Computed values

[r²SCAN on HSE06 geometries] zinc-blende SiGe (F-43m), Cr on Si's site, an ordered alloy, charge -1, spin 3/2, about C3v symmetry (remark: may be spin-contaminated): N↑ − N↓ summed over all Cr atoms = 3.47 electrons, N↑ − N↓ summed over all Ge atoms = -0.41 electrons, N↑ − N↓ summed over all Si atoms = -0.06 electrons
[r2SCAN] amorphous In-Zn oxide (In:Zn = 1:2), Zn atom (bonded to 4 O at 1.93 to 2.00 Å), defect-free, quenched sample 6 (remark: such values missed their lab check; a learned potential made the glass): QCC C_Q for Zn-67 = -4.8 MHz, EFG asymmetry parameter η = 0.23
[HSE06] boron nitride (No. 216), nickel replacing boron, μ_tot(q = 0) = 3 μB, μ_tot(q = -1) = 2 μB (remark: such energies were too low in their lab check): vertical transition energy for radiative electron capture, initial charge state 0 = 2.61 eV, vertical photoionization energy for electron emission from charge state -1 = 3.53 eV, vertical transition energy for radiative hole capture, initial charge state -1 = 2.26 eV, E_opt (vertical), hole photoionization to the valence band from charge 0 = 3.18 eV
[optB88-vdW//rev-vdW-DF2] the reaction WOF4* → WF4* + O* on Si-terminated tetragonal WSi2(112) precovered with 18.5 W per nm², 1.24 nm² cell (remark: the same calculation in rev-vdW-DF2 missed its lab check on clean surfaces' barriers; the barrier may be too high, as the path starts above the reactants' lowest state; the surface itself rearranges; the layer is metastable; it binds differently on the clean surface; the clean surface's value is doubtful; further bonds break past the saddle): transition-state destabilization relative to the clean surface, both energies referenced to the gas (positive = less stable) = -5.28 eV
[rev-vdW-DF2//r²SCAN+rVV10] ScF3(100) at its sixfold site, reaction Sc* + 3 F* + Ga(NMe2)3(g) → Sc vacancy + ScF2(NMe2)(g) + GaF(NMe2)2(g) at a top Sc atom (originally bonded to 6 F), 1.62 nm² cell (remark: r2SCAN+rVV10 missed its lab check on which materials etch; includes a rearrangement of the surface; the vacancy's form may be peculiar to r2SCAN+rVV10): net reaction energy per atom removed = 4.81 eV
[r²SCAN with a full core hole] amorphous In-Ga mixed oxide with a molar In-to-Ga ratio of 1:2, O atom (neighbours Ga at 1.84 Å (which has 4 O), Ga at 1.90 Å (4 O), Ga at 1.93 Å (4 O); 3.87 Å from the defect) at an O vacancy (charge +2; the missing O was bonded to 2 In and 1 Ga; nearest metals Ga at 2.2 Å, In at 2.5 Å, Ga at 2.5 Å, In at 2.9 Å and In at 3.5 Å), spectral broadening 1 eV, measured ZnO peak used as the energy calibration standard (remark: not checked against measurements; a learned potential made the glass): X-ray absorption cross-section σ at O K-edge peak 1 of 2 = 1.46 Mb, absolute height of the 2nd of 2 peaks in the oxygen K-edge absorption spectrum = 0.90 Mb
[LAK on r²SCAN geometries] a-InGaZnO (In:Ga:Zn = 2:1:1), O atom (bonded to 1 In and 2 Zn; 3.85 Å from the defect) at an O vacancy (charge 0; the missing O was bonded to 3 In and 1 Zn; nearest metals Zn at 1.5 Å, In at 2.1 Å, In at 2.1 Å, In at 2.6 Å and In at 3.5 Å) (remark: such values missed their lab check; a learned potential made the glass; it may ionize in a larger cell): ¹⁷O C_Q = 2.94 MHz
[CCSD(T)//ωB97X-D3(BJ)] gas-phase reaction Si(CH3)2(N(CH3)2)(OH) + H2O = Si(CH3)(N(CH3)2)(OH)2 + CH4: enthalpy of reaction at 298 K = -117.1 kJ mol⁻¹
[PBEsol] diffusion of the Ru self-interstitial along the coincidence interface of RuAl(110) with Ti-terminated TiN(111), 13:21 coincidence cell, rotation angle 11.3°, TiN strained by 1.7% and -1.2% (remark: the same calculation in r2SCAN missed its lab check; an idealized interface): migration energy along [001] = 1.07 eV, migration energy along [1-10] = 1.07 eV, lowest-direction migration energy relative to bulk = 1.00 eV, migration barrier in the easiest direction minus the bulk's, plus the segregation energy = -1.03 eV
[binary-encounter-Bethe (BEB) theory on G0W0 levels//ωB97X-D3(BJ)] gaseous AsFBr, name: bromofluoroarsenic (remark: not checked against measurements): σ_ion (total, electron impact, 10 eV) = 0.112 Å², σ_ion (total, electron impact, 12 eV) = 0.453 Å², σ_ion (total, electron impact, 15 eV) = 1.70 Å², σ_ion (total, electron impact, 20 eV) = 3.73 Å², σ_ion (total, electron impact, 30 eV) = 6.46 Å², σ_ion (total, electron impact, 50 eV) = 8.51 Å²
[r²SCAN on r²SCAN+rVV10 geometries] bare Ta(110), surface Ta atom (bonded to 10 Ta, and to Cl and Ti of the adsorbate; 0.1 Å above the adsorbate-free surface's top heavy atom; one of 2 alike) beside the adsorbed product of the step TiCl3* → TiCl2* + Cl* (earlier: TiCl4 dissociates at its bond to Cl), coverage 0.81 per nm² (remark: may be in another magnetic state; the product may have lower forms): Bader charge on Ta in the ground state = 0.16 e, Bader charge on Ta in the core-hole state, including the charge of the hole = -0.60 e
[r²SCAN+rVV10] antipolar orthorhombic (Pbca) Hf0.5Zr0.5O2 with Si on 6.25% of the cation sites and uncompensated vacancies on 1.56% of the O sites, stress-free, one quasi-random Hf15Zr15Si2O63 cell: average QTAIM atomic charge of Si = 3.27 e, average QTAIM atomic charge of Hf = 2.73 e, average QTAIM atomic charge of Zr = 2.61 e, average QTAIM atomic charge of O = -1.37 e